## PrNi2B2C (I4/mmm)
r2SCAN results
maximum phonon wavenumber: 1252 cm-1
DOS-weighted average phonon frequency ω_av: 367 cm-1
equivalent Debye temperature for the first phonon frequency moment: 704 K
widest phononic band gap: 405 cm-1
zero-point energy (ZPE): 68.3 meV atom⁻¹
c_v at 298 K: 0.393 J/g·K

## Pd2CrO6 (P-1)
r2SCAN+rVV10 results
remark: may be too low, without LO-TO splitting
maximum phonon wavenumber: 619 cm-1

## indium tellurate (P321), 300 K
r2SCAN results
third- to second-order force ratio F_3/F_2 in percent at classical thermal displacements: 13
percentage contribution of four-phonon processes to the scattering of heat-carrying phonons: 3
coherence contribution to lattice thermal conductivity in percent: 5

## YRhTe (F-43m), 300 K
r2SCAN results
lattice thermal conductivity κ_L: 7.2 W m⁻¹ K⁻¹
lattice thermal conductivity κ_pure of isotopically pure material: 7.3 W m⁻¹ K⁻¹
lattice thermal conductivity at a crystallite size of 100 nm: 5.1 W m⁻¹ K⁻¹
lattice thermal diffusivity (D_lat): 4.2 mm²/s
constant-volume heat capacity: 1.74 MJ/(m³ K)
heat-capacity-weighted mean anharmonic linewidth relative to frequency (%): 0.72

## TlTbP2Se6 (P21)
r2SCAN+rVV10 results
one-dimensional rms displacement of Tl atoms at 0 K: 0.046 Å
one-dimensional rms displacement of Tb atoms at 0 K: 0.037 Å
one-dimensional rms displacement of P atoms at 0 K: 0.047 Å
one-dimensional rms displacement of Se atoms at 0 K: 0.046 Å

## AgCu2PSe4 (I-42m)
HSE06 with spin–orbit coupling results
σ/τ (undoped, 600 K): 2.2e-05 ×10¹⁸ per Ω m s
σ/τ (undoped, 900 K): 0.0025 ×10¹⁸ per Ω m s

## La3AlS6 (Cmc21)
r2SCAN and r2SCAN+rVV10 results
remark: signs depend on the cell's orientation
ionic Pockels coefficient r33: 0.73 pm/V
ionic Pockels coefficient r23: -0.75 pm/V
ionic Pockels coefficient r13: -0.63 pm/V
ionic Pockels coefficient r51: -0.55 pm/V
ionic Pockels coefficient r42: -0.33 pm/V

## BiPdSbO6 (P-31c), electron transport
HSE06 with spin–orbit coupling results
Seebeck coefficient S at T = 300 K and doping concentration 1e+18 cm⁻³: -699 uV/K
Seebeck coefficient S at T = 300 K and doping concentration 1e+19 cm⁻³: -501 uV/K
Seebeck coefficient S at T = 300 K and doping concentration 1e+20 cm⁻³: -302 uV/K
Seebeck coefficient S at T = 300 K and doping concentration 1e+21 cm⁻³: -104 uV/K

## Sr2TiSnO6 (C2/m), positive charge carriers (holes)
r2SCAN with spin–orbit coupling results
Seebeck coefficient S at T = 300 K and doping concentration 1e+18 cm⁻³: 694 uV/K
Seebeck coefficient S at T = 300 K and doping concentration 1e+19 cm⁻³: 495 uV/K
Seebeck coefficient S at T = 300 K and doping concentration 1e+20 cm⁻³: 300 uV/K
Seebeck coefficient S at T = 300 K and doping concentration 1e+21 cm⁻³: 132 uV/K

## InSbS (Cm)
r2SCAN+rVV10 results
remark: without LO-TO splitting
top zone-centre optical mode: 296 cm-1

## orthorhombic lutetium manganite, 600 K
r2SCAN+U results
wavenumber below which modes carry 50% of the heat in a polycrystal with 100 nm grains: 78 cm-1
wavenumber below which modes carry 90% of the heat in a polycrystal with 100 nm grains: 470 cm-1

## Na3Sn2ClF6 (R-3c)
r2SCAN results
static dielectric constant ε_0: 10.9